1. orthorhombic O5Ta2 (No. 55): GLLB-SC (remark: doubtful) mh* (harmonic average over directions) 5.397 mₑ
2. trigonal Ag2Ga2ScSr (No. 164), +0.75% uniaxial strain parallel to [0001]: HSE06 hybrid DFT cell volume per atom 22.6 Å³/atom
3. hexagonal ScTaZn4 (No. 186): DFT (PBEsol) (remark: without LO-TO splitting) ω_max(Γ) 294 cm-1
4. tetragonal CdGa2MgPd4 (No. 123): DFT (PBEsol) cell volume per atom 15.1 Å³/atom
5. orthorhombic B6CaCrV (No. 44), -1.6% (001) biaxial strain: PBEsol+DMFT largest long-lived d-shell local moment in the paramagnetic state 0.231 μ_B, instantaneous d-shell moment (maximum over sites) 1.868 μ_B, quasiparticle mass enhancement 1/Z 1.169
6. tetragonal Co4CuPt5 (No. 123): HISS DOS near EF (about ±0.2 eV) 0.329 states/eV per atom, spin polarization ratio near the Fermi energy -35.69 %, maximum spin magnetic moment on a single atom 2.457 μ_B
7. rhombohedral MnPtS2 (No. 166): DFT-LDA (remark: doubtful: it includes the strain energy of another functional's geometry) E_form -0.53 eV/atom
8. trigonal Cd7MgS6Se2 (No. 156): SevenNet-0 (machine-learned potential) (remark: without LO-TO splitting) ω_max(Γ) 327 cm-1
9. monoclinic C8H4As2 (No. 14): r2SCAN+D3(BJ) cell volume per atom 14.9 Å³/atom
10. monoclinic C24H20O4 (No. 14), 4 GPa: rVV10 lowest optical-branch frequency at the BZ center (negative for an imaginary mode) 33.33 cm-1
11. Ag7Pt2 (I4/mmm): PET-OMat-S (machine-learned potential) cell volume per atom 17.1 Å³/atom
12. monoclinic Cd2Hg3S6Zn (No. 8), 4 GPa: r2SCANh calculated minimum direct band gap 1.317 eV